First-principles data

Task: estimate the r²SCAN result for an ordered alloy with P substituting for 1 of 4 As atoms in gallium monoarsenide (GaAs) in F-43m (neutral Ga4As3P cell of symmetry P-43m, in shear on (111) along [11-2], other stresses relaxed).
Answer: ε⊥ (normal to the slip plane) at shear strain γ = 42% -1.5 %, ε⊥ (normal to the slip plane) at shear strain γ = 45.5% -1.8 % and ε⊥ (normal to the slip plane) at shear strain γ = 49% -2.1 %

Q: What does r²SCAN give for germanium (Ge) in Fd-3m (in shear on (111) along [-1-12], other stresses relaxed)?
A: The ε⊥ (normal to the slip plane) at shear strain γ = 1.4% is 0.0 %, the ε⊥ (normal to the slip plane) at shear strain γ = 3.5% is 0.0 %, the ε⊥ (normal to the slip plane) at shear strain γ = 7% is 0.2 %, the ε⊥ (normal to the slip plane) at shear strain γ = 10.5% is 0.4 %, the ε⊥ (normal to the slip plane) at shear strain γ = 14% is 0.9 % and the ε⊥ (normal to the slip plane) at shear strain γ = 17.5% is 1.4 %.

Task: estimate the r²SCAN result for gallium sesquioxide (Ga2O3) in C2/m (β-gallia-type structure, axes b < c < a, β = 104°, in biaxial tension in (001), equal strains in the plane, free along its normal).
Answer: out-of-plane strain at 0.8% biaxial strain -0.5 %, out-of-plane strain at 2% biaxial strain -1.1 % and out-of-plane strain at 4% biaxial strain -2.1 %

Task: estimate the r²SCAN result for wolfram (W) in Im-3m (in shear on (110) along [1-11], other stresses relaxed).
Answer: ε⊥ (normal to the slip plane) at shear strain γ = 21% 3.6 %